Relaxed structures from a DFT study of NH3 adsorbed on Ru(0001) precovered with 2.9 PF3 per nm²

They can include metastable forms and reference structures, such as a clean host or a free molecule. Learned potentials proposed many of the starting structures, and made any amorphous part.

A slab (F9H3NP3Ru64), relaxed in rev-vdW-DF2 with the first 32 atoms held:
80
Lattice="10.8425 0 0 -5.4212 9.3898 0 0 0 22.5" pbc="T T F"
Ru 0 1.565 6
Ru 2.711 1.565 6
Ru 5.421 1.565 6
Ru 8.132 1.565 6
Ru -1.355 3.912 6
Ru 1.355 3.912 6
Ru 4.066 3.912 6
Ru 6.777 3.912 6
Ru -2.711 6.26 6
Ru 0 6.26 6
Ru 2.711 6.26 6
Ru 5.421 6.26 6
Ru -4.066 8.607 6
Ru -1.355 8.607 6
Ru 1.355 8.607 6
Ru 4.066 8.607 6
Ru 1.355 0.783 8.138
Ru 4.066 0.783 8.138
Ru 6.777 0.783 8.138
Ru 9.487 0.783 8.138
Ru 0 3.13 8.138
Ru 2.711 3.13 8.138
Ru 5.421 3.13 8.138
Ru 8.132 3.13 8.138
Ru -1.355 5.477 8.138
Ru 1.355 5.477 8.138
Ru 4.066 5.477 8.138
Ru 6.777 5.477 8.138
Ru -2.711 7.825 8.138
Ru 0 7.825 8.138
Ru 2.711 7.825 8.138
Ru 5.421 7.825 8.138
Ru 2.704 1.568 10.248
Ru 5.414 6.264 10.246
Ru 0.007 1.564 10.287
Ru 5.433 1.563 10.271
Ru 8.138 1.556 10.272
Ru -1.356 3.913 10.267
Ru 1.36 3.909 10.287
Ru 4.076 3.907 10.268
Ru 6.787 3.904 10.262
Ru -2.7 6.257 10.262
Ru 0.013 6.258 10.274
Ru 2.719 6.251 10.265
Ru -4.056 8.602 10.267
Ru -1.347 8.598 10.271
Ru 1.347 8.612 10.25
Ru 4.08 8.602 10.264
Ru 1.346 0.749 12.319
Ru 6.791 0.805 12.328
Ru 9.489 0.777 12.317
Ru 5.429 3.125 12.326
Ru 8.117 3.1 12.319
Ru 2.734 3.154 12.318
Ru -1.336 5.505 12.318
Ru 1.36 5.482 12.323
Ru 4.055 5.452 12.323
Ru -2.708 7.82 12.325
Ru -0.012 7.802 12.328
Ru 5.438 7.846 12.323
Ru 4.056 0.787 12.447
Ru -0.005 3.133 12.393
Ru 6.773 5.477 12.442
Ru 2.71 7.828 12.447
P 3.98 0.814 14.637
N -0.005 3.099 14.597
P 6.851 5.426 14.632
P 2.733 7.865 14.638
H -0.711 2.442 14.947
H 0.907 2.812 14.969
H -0.23 4.026 14.973
F 2.887 1.709 15.402
F -2.657 4.947 15.378
F 3.436 9.061 15.423
F 5.222 1.31 15.487
F 5.859 4.506 15.459
F 3.423 6.689 15.454
F 6.644 6.745 15.486
F 1.378 7.883 15.468
F -1.715 8.876 15.458

A slab (F9H3NP3Ru64), relaxed in rev-vdW-DF2 with the first 32 atoms held:
80
Lattice="10.8425 0 0 -5.4212 9.3898 0 0 0 22.5" pbc="T T F"
Ru 0 1.565 6
Ru 2.711 1.565 6
Ru 5.421 1.565 6
Ru 8.132 1.565 6
Ru -1.355 3.912 6
Ru 1.355 3.912 6
Ru 4.066 3.912 6
Ru 6.777 3.912 6
Ru -2.711 6.26 6
Ru 0 6.26 6
Ru 2.711 6.26 6
Ru 5.421 6.26 6
Ru -4.066 8.607 6
Ru -1.355 8.607 6
Ru 1.355 8.607 6
Ru 4.066 8.607 6
Ru 1.355 0.783 8.138
Ru 4.066 0.783 8.138
Ru 6.777 0.783 8.138
Ru 9.487 0.783 8.138
Ru 0 3.13 8.138
Ru 2.711 3.13 8.138
Ru 5.421 3.13 8.138
Ru 8.132 3.13 8.138
Ru -1.355 5.477 8.138
Ru 1.355 5.477 8.138
Ru 4.066 5.477 8.138
Ru 6.777 5.477 8.138
Ru -2.711 7.825 8.138
Ru 0 7.825 8.138
Ru 2.711 7.825 8.138
Ru 5.421 7.825 8.138
Ru 0.008 6.242 10.249
Ru 5.429 6.242 10.246
Ru 5.428 1.547 10.25
Ru 0.006 1.553 10.266
Ru 2.723 1.565 10.273
Ru 8.136 1.567 10.276
Ru -1.347 3.906 10.288
Ru 1.359 3.907 10.286
Ru 4.069 3.914 10.263
Ru 6.786 3.911 10.264
Ru -2.703 6.261 10.27
Ru 2.718 6.262 10.268
Ru -4.058 8.608 10.263
Ru -1.354 8.605 10.271
Ru 1.365 8.606 10.27
Ru 4.069 8.605 10.262
Ru 1.394 0.782 12.319
Ru 4.043 0.776 12.328
Ru 6.807 0.78 12.327
Ru 9.458 0.777 12.318
Ru 2.719 3.129 12.314
Ru 8.128 3.127 12.32
Ru -1.383 5.477 12.318
Ru 1.393 5.483 12.319
Ru 4.044 5.473 12.322
Ru 6.81 5.476 12.323
Ru -2.708 7.829 12.323
Ru 2.716 7.824 12.323
Ru 0.002 3.117 12.397
Ru 0.003 7.807 12.448
Ru 5.425 7.817 12.444
Ru 5.422 3.122 12.452
N 0.034 3.134 14.602
P 5.384 3.126 14.642
P 0.008 7.73 14.638
P 5.42 7.907 14.634
H 0.979 2.936 14.949
H -0.592 2.416 14.981
H -0.254 4.045 14.975
F 4 3.137 15.432
F -0.239 6.338 15.401
F 5.149 9.3 15.379
F 6.048 1.942 15.469
F 6.06 4.311 15.456
F 4.387 7.056 15.484
F -4.13 7.522 15.467
F 1.296 8.143 15.465
F -1.036 8.569 15.486

A slab (F9H3NP3Ru64), relaxed in rev-vdW-DF2 with the first 32 atoms held:
80
Lattice="10.8425 0 0 -5.4212 9.3898 0 0 0 22.5" pbc="T T F"
Ru 0 1.565 6
Ru 2.711 1.565 6
Ru 5.421 1.565 6
Ru 8.132 1.565 6
Ru -1.355 3.912 6
Ru 1.355 3.912 6
Ru 4.066 3.912 6
Ru 6.777 3.912 6
Ru -2.711 6.26 6
Ru 0 6.26 6
Ru 2.711 6.26 6
Ru 5.421 6.26 6
Ru -4.066 8.607 6
Ru -1.355 8.607 6
Ru 1.355 8.607 6
Ru 4.066 8.607 6
Ru 1.355 0.783 8.138
Ru 4.066 0.783 8.138
Ru 6.777 0.783 8.138
Ru 9.487 0.783 8.138
Ru 0 3.13 8.138
Ru 2.711 3.13 8.138
Ru 5.421 3.13 8.138
Ru 8.132 3.13 8.138
Ru -1.355 5.477 8.138
Ru 1.355 5.477 8.138
Ru 4.066 5.477 8.138
Ru 6.777 5.477 8.138
Ru -2.711 7.825 8.138
Ru 0 7.825 8.138
Ru 2.711 7.825 8.138
Ru 5.421 7.825 8.138
Ru 0.008 6.256 10.248
Ru 0.007 1.555 10.269
Ru 2.712 1.56 10.255
Ru 5.429 1.563 10.288
Ru 8.142 1.557 10.254
Ru -1.356 3.916 10.26
Ru 1.37 3.91 10.262
Ru 4.073 3.908 10.286
Ru 6.782 3.908 10.288
Ru -2.705 6.248 10.263
Ru 2.715 6.248 10.262
Ru 5.431 6.261 10.255
Ru -4.067 8.609 10.266
Ru -1.339 8.604 10.263
Ru 1.354 8.609 10.26
Ru 4.079 8.605 10.269
Ru 1.363 0.785 12.327
Ru 4.065 0.776 12.318
Ru 6.787 0.777 12.323
Ru 9.487 0.782 12.327
Ru 2.705 3.126 12.322
Ru 8.14 3.126 12.319
Ru -1.354 5.476 12.321
Ru 1.362 5.473 12.321
Ru 4.067 5.483 12.318
Ru 6.781 5.483 12.323
Ru 0.003 7.826 12.321
Ru 5.424 7.818 12.327
Ru 0.001 3.132 12.443
Ru 5.423 3.128 12.389
Ru -2.708 7.823 12.442
Ru 2.709 7.823 12.443
P -0.03 3.132 14.638
N 5.421 3.128 14.6
P 2.73 7.803 14.638
P -2.694 7.86 14.637
H 4.8 2.397 14.965
H 6.364 2.956 14.966
H 5.098 4.031 14.965
F -1.414 3.136 15.43
F 3.416 6.601 15.43
F 3.433 8.974 15.449
F -2 9.062 15.421
F 0.636 1.944 15.455
F 0.646 4.315 15.455
F -2.003 6.689 15.459
F 1.371 7.804 15.46
F -4.055 7.875 15.455
